| Crystal | Symmetry | System | Method | Remark | Result | expt. |
|---|---|---|---|---|---|---|
| B3 BeTe | - | - | HSE06 | - | calculated maximum bandgap in the neighbourhood of the Fermi energy 2.744 eV; calculated HOMO-LUMO gap 2.744 eV | band gap = 2.8 eV (indirect) |
| Ho2O3 | P-3m1 | (0001) surface, 11.5 Å film | HSE06 | not the ground state | CBM depth below vacuum 1.96 eV | - |
| Sn4SbP2 | R-3m | (10-11) surface, 10.5 Å film | HSE06 | - | D(E) averaged from about 0.2 eV below to about 0.2 eV above E_F 0.301 states/eV per atom | - |
| PdSnSe3 | P2_1/m, no. 11 | two-dimensional crystal, 2L | HSE12s | doubtful: the k-mesh, or the interpolation on it, may be too coarse | D(E) averaged from about 0.2 eV below to about 0.2 eV above E_F 0.295 states/eV per atom | - |
| WAlO4 | C2/m, no. 12 | bismuth-for-tungsten substitution, sublattice concentration 1/8 | HSE06 | doubtful: it includes the strain energy of another functional's geometry | substitution energy E_sub 5.97 eV | - |
| CaNi5Al7 | C2, no. 5 | gallium-for-aluminum substitution (next to 6 Al and 4 Ni), sublattice concentration 1/14 | r²SCAN | - | substitution energy E_sub 0.15 eV | - |
| H2CuSeO5 | P-1, no. 2 | neutral oxygen vacancy (site 5 of 5), 36-atom host supercell | PBEsol+D3(BJ) | doubtful | total spin magnetic moment of the cell 2 μ_B; largest on-site spin moment 0.611 μ_B | - |
| Heusler ScAu2Al | - | (110) surface plane, 9.2 Å thick | r2SCAN+D3(BJ) | - | vacuum work function 4.11 eV | - |
| Sc3Ru3BP2 | P-62m, no. 189 | (10-10) surface plane, 11.3 Å thick | HSE06 | - | vacuum work function 3.53 eV | - |
| PtTe5 | - | (100)-cut slab, around 10 Å in thickness | HSE06 | - | D(E) averaged from about 0.2 eV below to about 0.2 eV above E_F 0.521 states/eV per atom | - |
| SrAuP | Cmc2_1, no. 36 | (010) surface plane, 11.5 Å thick | HSE12s | - | CBM depth below vacuum 3.82 eV | - |
| NbMoSe4 | C2/m, no. 12 | two-dimensional crystal, number of layers: 1 | r²SCAN | doubtful: it includes the strain energy of another functional's geometry | enthalpy of formation -0.83 eV atom⁻¹ | - |
| TaSnPtS6 | Cm, no. 8 | two-dimensional crystal, 2L | r2SCAN+rVV10 | - | calculated E_g 0.00 eV | - |
| CdHgTe2 | Pm, no. 6 | gallium-for-mercury substitution (site 1 of 3), sublattice concentration 1/6 | PBEsol | - | substitution energy E_sub 0.22 eV | - |
| Sb2SeTe2 | - | neutral antisite tellurium on the antimony sublattice (next to 2 Se and 4 Te) in a sheet, 20-atom host supercell | mTASK | doubtful: the moment doesn't fit the electron count, so bands are partly filled on this k-mesh | calculated maximum bandgap in the neighbourhood of the Fermi energy 0.475 eV; calculated HOMO-LUMO gap 0.000 eV | - |
| V3WMn4 | Pmmm, no. 47 | nickel-for-manganese substitution (next to 6 Mn, 6 V and 2 W), sublattice concentration 1/16 | r²SCAN | - | D(E) averaged from about 0.4 eV below to about 0.4 eV above E_F 0.599 states/eV per atom | - |
| AlTiNbO6 | Cc | Ge substituting for Al, 1 in 4 | BEEF-vdW | - | calculated maximum bandgap in the neighbourhood of the Fermi energy 3.115 eV; calculated HOMO-LUMO gap 0.127 eV | - |
| Pd5Sn | - | (110)-cut slab, ~9 Å thick ({111} of the parent cubic lattice), outermost Pd replaced by Cu | r²SCAN | - | vacuum work function 4.69 eV | - |
| SrPt4Ga2 | P42/mnm | (001) surface, 6.0 Å film | PBEsol | - | D(E) averaged from about 0.2 eV below to about 0.2 eV above E_F 0.600 states/eV per atom | - |
| Zr3N | P-31c, no. 163 | - | vdW-DF3-opt1 | - | D(E) averaged from about 0.4 eV below to about 0.4 eV above E_F 0.846 states/eV per atom | - |
| HfTaAg | P4/nmm, no. 129 | (101) surface plane, 12.8 Å thick | HSE06 | doubtful: it includes the strain energy of another functional's geometry | surface energy σ 2.04 J/m² | - |
| Ge2N2O | Cm | Cd substituting for Ge, 1 in 12 | mBEEF | doubtful: it includes the strain energy of another functional's geometry | substitution energy E_sub 5.69 eV | - |
| CsAsH | C2/m, no. 12 | (010) surface plane, 11.3 Å thick | PBEsol | - | valence band maximum below the vacuum level 2.13 eV | - |
| Ag2B2S3Se | C2, no. 5 | tellurium-for-sulfur substitution (site 2 of 2), sublattice concentration 1/12 | LDA | - | calculated maximum bandgap in the neighbourhood of the Fermi energy 1.562 eV; calculated HOMO-LUMO gap 1.562 eV | - |
| YV2Al4 | I4/mmm, no. 139 | (101) surface plane, 8.2 Å thick | PBEsol+DMFT | - | calculated E_g 0.00 eV | - |
| HfFeGe | I4/mmm, no. 139 | (100) surface plane, 3.7 Å thick | PBEsol | - | magnetic moment 0.14 Bohr magnetons per atom | - |
| Mg3Pd4Al2 | P-3m1, no. 164 | (0001) surface plane, 8.4 Å thick | r2SCAN+rVV10 | doubtful: it includes the strain energy of another functional's geometry | surface energy σ 1.08 J/m² | - |
| MoBr2Cl2 | C2/m, no. 12 | - | r2SCAN+rVV10 | - | bulk elastic modulus 23 GPa | - |
| monoclinic LiBaPO4 | - | arsenic-for-phosphorus substitution, sublattice concentration 1/6 | HSE06 | doubtful: two programs disagree under PBEsol | substitution energy E_sub 4.30 eV | - |
| Hf4SnC2Se | P-6m2, no. 187 | - | HSE12s | - | D(E) averaged from about 0.4 eV below to about 0.4 eV above E_F 0.255 states/eV per atom | - |
| SrS3 | Aea2, no. 41 | (010) surface plane, 12.1 Å thick | r²SCAN | - | CBM depth below vacuum 3.55 eV | - |
| In8P6AsSb | Pm | neutral In interstitial, 32-atom cell | GAM | - | calculated HOMO-LUMO gap 0.000 eV | - |